Calculated properties

TaTlSe₃ in Cmc2₁ by HSEsol -> volume per atom 26.3 Å3/atom
WMnLiCl₆ in P312 by r2SCAN meta-GGA -> E_f -1.41 eV/atom
BaPo₂ in I4/mcm by r2SCAN+rVV10 -> calculated density 7.40 g/cm^3, energy relative to the most stable decomposition products 28 meV atom⁻¹, atomization energy per atom 3.60 eV/atom
Mg₂BaGe₂ in I4/mmm by r2SCAN+rVV10 -> theoretical electronic band gap 0.00 eV
SrIBr in P2₁/c by r2SCAN+rVV10 -> E_f -2.19 eV/atom
RbSbSe₂ in P1̄ by r2SCAN+rVV10 -> calculated density 4.66 g/cm^3, energy relative to the most stable decomposition products -23 meV atom⁻¹, atomization energy per atom 3.08 eV/atom
Ir₄UGd in F4̄3m by r2SCAN meta-GGA -> volume per atom 17.9 Å3/atom
Y3AgSiS7 in P63 by HSE06 hybrid DFT -> theoretical minimum direct energy gap 3.00 eV, calculated density 4.24 g/cm^3, energy relative to the most stable decomposition products 29 meV atom⁻¹